Simulation summary

[RPBE//r²SCAN+rVV10] SiO2(101) (α-cristobalite, 4.9 single silanols/nm²), reaction Mg-O-H* + AlMe3 → Mg-O-AlMe2* + CH4 (next cycle's ligand exchange; following O-H* + MgCp2 → O-Mg(C5H5)* + CpH and then O-Mg(C5H5)* + H2O → O-Mg(OH)* + CpH; the grafted Mg is bonded to two O and one OH of the surface), computational cell spanning 1.63 nm^2 (remark: r2SCAN+rVV10 missed its lab check on barriers; other bonds change too; the reference surface relaxed to a lower form; the starting fragment isn't quite the equation's; the surface rearranged as it relaxed): reaction barrier with respect to the adsorbed initial state = 1.08 eV
[r²SCAN+rVV10 on rev-vdW-DF2 geometries] bare NiAl(110) surface, ordered monolayer of the sulfonic acid C6H6O3S (R-SO3H → RSO3* + ½ H2, R = phenyl), 2-molecule cell, 3.46 molecules/nm² (remark: this kind of calculation missed its lab check; such changes were mostly too negative): work function shift ΔΦ on coating = -1.38 eV
[r²SCAN ΔSCF on HSE06 geometries] Si3N4 film on the Si(001) substrate, N atom (bonded to 3 Si at 1.75 to 1.77 Å; 2.2 Å from the defect's centre; 4.4 Å into the amorphous Si3N4 from the interface) at interstitial H (charge -1; 4.6 Å into the amorphous Si3N4 from the interface) in a stack (remark: atoms' shifts narrowly missed their lab check; one small model of the interface): ΔBE (N 1s, same atom, with defect minus without) = -0.38 eV
[r²SCAN with HSE06 band edges] FeSi-type RuSi (P213, #198), Au interstitial (remark: a lower state may be missing; this method missed its lab check): most positive stable charge state = 1 e, lowest stable charge state = -1 e
[RPBE] La solute at the CSL-matched Cu(111)‖Ru(0001) interface, area per solute 0.72 nm², surface cell ratio 13:12, relative rotation 16.1°, residual Ru strain -2.7% / -2.7% (remark: the same calculation in r2SCAN missed its lab check; an idealized interface, with no sites tried inside the Ru; the conductor would break within itself first): change in ideal work of separation per segregant atom, Rice-Wang thermodynamic model, segregant on the Cu fracture surface (negative if embrittling) = -1.29 eV
[HSE06 on r²SCAN+rVV10 geometries] O-deficient, C-doped monoclinic ZrO2 (P21/c), 1.56% of anion sites holding C and 1.56% of O sites empty for charge neutrality, Zr32CO62 supercell, zero stress (remark: not checked against measurements): energy relative to the polar orthorhombic Pca2_1 phase = -73.0 meV per formula unit
[r²SCAN molecular dynamics] bare Cu2O(111), recoil ejection of O from the surface, kick along the outward normal to the O atom, which has 3 O-Cu bonds to the surface and lies 0.01 Å below the highest atom, 1.24 nm² cell at 0 K, one trajectory after a recoil of 7.197 eV: potential energy change ΔV at 5.94 fs along the trajectory = 1.22 eV, potential energy change ΔV at 12.99 fs along the trajectory = 3.66 eV, potential energy change ΔV at 23.17 fs along the trajectory = 5.33 eV, potential energy change ΔV at 34.65 fs along the trajectory = 5.66 eV, potential energy change ΔV at 51.74 fs along the trajectory = 5.81 eV, potential energy change ΔV at 72.74 fs along the trajectory = 6.24 eV
[RPBE//rev-vdW-DF2] adsorbed SiH2Cl2 on NiSi(111) (mixed Ni/Si termination, CO precoverage 8.6 nm⁻²), periodic surface cell of 1.16 square nanometres (remark: the same calculation in rev-vdW-DF2 missed its lab check on clean surfaces; the surface itself rearranges): adsorption energy (negative values indicate binding) = 0.43 eV, adsorption energy difference from the bare surface (positive if weaker) = 0.23 eV
[HSE06 on r²SCAN geometries] amorphous Ga-Zn mixed oxide with a molar Ga-to-Zn ratio of 2:1, O atom (of those within 4 Å) whose 1s level changes most at an O vacancy (charge +2) (remark: such values missed their lab check; a learned potential made the glass; some sites include a lasting rearrangement of the glass): ¹⁷O NQCC magnitude abs(C_Q), averaged over the 9 sites where it is bonded to 3 Ga = 6.27 MHz, average absolute ¹⁷O quadrupole coupling constant C_Q for the 3 sites where O is bonded to 3 Ga and 1 Zn = 3.83 MHz, average absolute ¹⁷O quadrupole coupling constant C_Q for the 3 sites where O is bonded to 1 Ga and 3 Zn = 4.36 MHz
[DD-RSH-CAM] InAl3P4 (P-43m), Ca on Al's site, an ordered alloy (remark: this charge state isn't settled): dNN(Ca–P) at q = +1 = 2.71 angstrom, calcium displacement from the lattice site in the +1 charge state = 0.30 angstrom, dNN(Ca–P) at q = 0 = 2.69 angstrom, calcium displacement from the lattice site in the 0 charge state = 0.27 angstrom, dNN(Ca–P) at q = -1 = 2.68 angstrom, calcium displacement from the lattice site in the -1 charge state = 0.03 angstrom
[LAK on r²SCAN geometries] amorphous In-Ga-Zn-O (In:Ga:Zn = 1:4:1), Zn atom (bonded to 5 O at 2.02 to 2.14 Å), pristine structure from quench run 5 (remark: such values missed their lab check; a learned potential made the glass): ⁶⁷Zn quadrupolar coupling constant C_Q = 18.1 MHz
[r²SCAN] amorphous In-Ga-Zn-O (In:Ga:Zn = 3:2:1), O atom (bonded to 2 In and 1 Ga; 2.65 Å from the defect) at an O vacancy holding two H (charge 0; as two H on metals; the missing O was bonded to 1 In and 2 Ga; nearest metals Ga at 2.1 Å, In at 2.1 Å, Ga at 2.4 Å, Ga at 3.2 Å and In at 3.7 Å) (remark: such values missed their lab check; a learned potential made the glass): oxygen-17 quadrupolar coupling C_Q = 5.61 MHz, quadrupolar asymmetry parameter ηQ = 0.47
[RPBE] SiC (F-43m), in biaxial tension in (110), equal strains in the plane, free along its normal: in-plane Cauchy stress (σ1 + σ2)/2 under 12% biaxial strain = 38.3 GPa, in-plane Cauchy stress (σ1 + σ2)/2 under 14% biaxial strain = 40.3 GPa, in-plane Cauchy stress (σ1 + σ2)/2 under 16% biaxial strain = 41.1 GPa, in-plane Cauchy stress (σ1 + σ2)/2 under 18% biaxial strain = 41.1 GPa, in-plane Cauchy stress (σ1 + σ2)/2 under 20% biaxial strain = 40.1 GPa
[harmonic transition-state theory on RPBE//rev-vdW-DF2] dissociation of adsorbed RuH(PF3) into adsorbed Ru(PF3) and H on the Al/Ru-terminated RuAl(110) surface (remark: the barrier may be far too high, as the path may not begin at the reactant's lowest pose): log10 of the reverse rate coefficient in s⁻¹ per surface site at 300 °C, for unit coverages of the reacting species = 10.9
[r²SCAN+rVV10] non-crystalline ZnSnO3, reaction Zn-O + HF → Zn-F + H-O of one molecule with one Zn-O bond, for one 2.09 Å bond chosen as representative, with 5 O around the Zn under attack and 2 Sn plus 1 Zn around the leaving O, at 97° and 122° to the bond (remark: this method missed its lab check on reaction energies; a learned potential made the glass; other bonds change too; the search is unsure in glasses with a metal; the molecule falls apart with no barrier; the attacked bond doesn't fully break; includes a lasting rearrangement of the glass): reaction energy relative to the gas-phase molecule and the pristine glass (negative = exothermic) = 0.26 eV
[r²SCAN] amorphous In-Zn mixed oxide with a molar In-to-Zn ratio of 2:1, O atom (bonded to 3 In and 1 Zn; 3.28 Å from the defect) at interstitial H (charge +1; as a hydroxyl; nearest metals Zn at 2.4 Å, In at 2.6 Å, In at 2.7 Å, In at 2.7 Å and Zn at 3.0 Å) (remark: not checked against measurements; a learned potential made the glass; includes a lasting rearrangement of the glass; without the cell's charged background, about 0.2 eV higher per unit of positive charge; with the core hole its sign may differ): initial-state O 1s core-level shift (CLS) from the mean O binding energy in the defect-free film = -0.15 eV, change in the atom's initial-state O 1s binding energy on introducing the defect = -0.24 eV